Calculated properties

Task: estimate the DFT (r2SCAN) result for cubic W [#229] (in tension along [221], other stresses relaxed).
Answer: true stress σ at a tensile strain of 15% 35.0 GPa, true stress σ at a tensile strain of 17.5% 38.0 GPa, true stress σ at a tensile strain of 20% 40.7 GPa, true stress σ at a tensile strain of 22.5% 42.5 GPa, true stress σ at a tensile strain of 25% 43.9 GPa and true stress σ at a tensile strain of 27.5% 44.2 GPa